Calculated properties

Calculations on a sheet of monoclinic Mo₂SeTe₃ (Pm, monoclinic) (1 ML) with SG4 (remark: doubtful) yield an electron work function of 4.33 eV.
With HSEsol+SOC, we obtain for orthorhombic Ni₃Cu₂Ga (100) (Cmmm, orthorhombic) (3.7 Å thick) an electron work function of 4.86 eV.
Calculations on hexagonal AuCu₅ (101̄0) (P6̄2m, hexagonal) (11.7 Å thick) with r2SCAN+SOC yield an electron work function of 4.39 eV.
With r2SCAN meta-GGA, we obtain for the (110) surface of Hf5NbFe4 (P4/mmm) (6.6 Å film) an electron work function of 4.43 eV.
Calculations on the (10-11) surface of Ni4Zn (R-3m) (6.5 Å film) with r2SCAN meta-GGA yield an electron work function of 4.47 eV.
With r2SCAN+SOC, we obtain for tetragonal Ta₅Nb₄Ru (101) (P4/mmm, tetragonal) (9.5 Å thick) an electron work function of 3.53 eV.
With BEEF-vdW, we obtain for the (010) surface of La5AuSn2 (Pbam) (12.8 Å film) an electron work function of 2.75 eV.
With r2SCAN+SOC, we obtain for tetragonal MgLaCuGa₂ (100) (I4̄m2, tetragonal) (8.5 Å thick) an electron work function of 3.15 eV.